derived from HSE06, and from the study of self-trapping (r2SCAN, with the carrier's self-interaction removed), with any spin-orbit correction gives Sr<sub>4</sub>Cu<sub>2</sub>O<sub>7</sub> [#14] a computed self-trapped electron level above the VBM (any SOC correction included in the gap) of 1.78 eV.

derived from HSE06, and from the study of self-trapping (r2SCAN, with the carrier's self-interaction removed), with any spin-orbit correction predicts that rubidium metatitanate (Rb<sub>2</sub>TiO<sub>3</sub>) [#64] has a computed self-trapped electron level above the VBM (any SOC correction included in the gap) of 3.85 eV.

derived from HSE06, and from the study of self-trapping (r2SCAN+rVV10, with the carrier's self-interaction removed), with any spin-orbit correction predicts that Li<sub>5</sub>SbO<sub>5</sub> [#12] has a computed self-trapped electron level above the VBM (any SOC correction included in the gap) of 3.01 eV.

derived from HSE06, and from the study of self-trapping (r2SCAN, with the carrier's self-interaction removed), with any spin-orbit correction gives Hf<sub>3</sub>SnO<sub>8</sub> [#1] a computed self-trapped electron level above the VBM (any SOC correction included in the gap) of 3.44 eV.

derived from HSE06, and from the study of self-trapping (r2SCAN, with the carrier's self-interaction removed), with any spin-orbit correction gives wolframite-type MgWO4 [P2/c] a computed self-trapped electron level above the VBM (any SOC correction included in the gap) of 3.70 eV.

derived from HSE06, and from the study of self-trapping (r2SCAN, with the carrier's self-interaction removed), with any spin-orbit correction gives lithium hexafluorostannate (Li<sub>2</sub>SnF<sub>6</sub>) [#136] a computed self-trapped electron level above the VBM (any SOC correction included in the gap) of 4.25 eV.

derived from HSE06, and from the study of self-trapping (r2SCAN, with the carrier's self-interaction removed), with any spin-orbit correction predicts that PZT 80/20 (Pb<sub>5</sub>Zr<sub>4</sub>TiO<sub>15</sub>) [#8] has a computed self-trapped electron level above the VBM (any SOC correction included in the gap) of 1.96 eV.

derived from HSE06, and from the study of self-trapping (r2SCAN, with the carrier's self-interaction removed), with any spin-orbit correction gives Ca<sub>4</sub>Zr<sub>3</sub>TiO<sub>12</sub> [#2] a computed self-trapped electron level above the VBM (any SOC correction included in the gap) of 3.33 eV.

derived from HSE06, and from the study of self-trapping (r2SCAN, with the carrier's self-interaction removed), with any spin-orbit correction predicts that SrPb<sub>2</sub>Cl<sub>6</sub> [#58] has a computed self-trapped electron level above the VBM (any SOC correction included in the gap) of 1.03 eV.

derived from HSE06, and from the study of self-trapping (r2SCAN, with the carrier's self-interaction removed), with any spin-orbit correction predicts that Bi<sub>2</sub>CdTiO<sub>6</sub> [#146] has a computed self-trapped electron level above the VBM (any SOC correction included in the gap) of 2.25 eV.

derived from HSE06, and from the study of self-trapping (r2SCAN, with the carrier's self-interaction removed), with any spin-orbit correction gives geikielite (magnesium titanate) a computed self-trapped electron level above the VBM (any SOC correction included in the gap) of 3.62 eV.

derived from HSE06, and from the study of self-trapping (r2SCAN, with the carrier's self-interaction removed), with any spin-orbit correction predicts that TiGeO<sub>4</sub> [#65] has a computed self-trapped electron level above the VBM (any SOC correction included in the gap) of 2.35 eV.

derived from HSE06, and from the study of self-trapping (r2SCAN, with the carrier's self-interaction removed), with any spin-orbit correction predicts that Lu<sub>2</sub>TiO<sub>5</sub> [#63] has a computed self-trapped electron level above the VBM (any SOC correction included in the gap) of 3.16 eV.

derived from HSE06, and from the study of self-trapping (r2SCAN, with the carrier's self-interaction removed), with any spin-orbit correction gives ThGeO4 [I41/amd] a computed self-trapped electron level above the VBM (any SOC correction included in the gap) of 3.40 eV.